DFT (r2SCAN) gives the (001) face of Cu-Al compound CuAl₄ in Immm, no. 71 (21.1-Å-thick slab) a density of states within about 0.2 eV of the Fermi level of 0.367 states/eV per atom.